Q: What does MACE-MPA-0 (machine-learned potential) give for the (001) surface of B20 NiSi [P213] (11.3 Å film)?
A: The surface energy is 1.2 J/m².

Q: What does SevenNet-l3i5 (machine-learned potential) give for the (001) surface of ZrTa2C3 [Immm] (19.3 Å film)?
A: The surface energy is 3.0 J/m².

Task: estimate the PBE+D3 result for the ordered Sn0.5Ge0.5O2(100) surface [No. 65] (12.9-Å-thick slab) (remark: doubtful: it includes the strain energy of another functional's geometry).
Answer: surface energy 1.2 J/m²

Task: estimate the PW91 result for the WC-type zirconium monosulfide(11-20) surface [No. 187] (6.9-Å-thick slab) (remark: doubtful: it includes the strain energy of another functional's geometry).
Answer: surface energy 1.7 J/m²

Task: estimate the GGA-PBE result for the O1 Rb1(100) surface [No. 71] (12.5-Å-thick slab) (remark: doubtful: it includes the strain energy of another functional's geometry).
Answer: surface energy 0.4 J/m²

Q: What does GGA-PBEsol give for the (110) surface of α-MoSi2 [I4/mmm] (11.3 Å film)?
A: The surface energy is 2.4 J/m².

Q: What does GGA-PBE give for the Ag3 Pt1(111) surface [No. 221] (9.3-Å-thick slab) (remark: doubtful: it includes the strain energy of another functional's geometry)?
A: The surface energy is 0.9 J/m².

Task: estimate the r²SCAN result for the (11-20) surface of MgScAlO4 [R3m] (6.5 Å film).
Answer: surface energy 1.4 J/m²

Task: estimate the DFT-LDA result for the B1 Fe1 Ni1(010) surface [No. 46] (10.0-Å-thick slab) (remark: doubtful: it includes the strain energy of another functional's geometry).
Answer: surface energy 3.5 J/m²

Q: What does GGA-PBEsol give for the Au1 Cu1 Sn2(001) surface [No. 58] (8.6-Å-thick slab)?
A: The surface energy is 0.9 J/m².

Q: What does r²SCAN give for the (010) face of digold trioxide (Au2O3) [No. 43] (12.8-Å-thick slab)?
A: The surface energy is 1.4 J/m².

Q: What does MACE-MPA-0 (machine-learned potential) give for the (010) surface of MoPAs [Cmc21] (11.6 Å film)?
A: The surface energy is 0.8 J/m².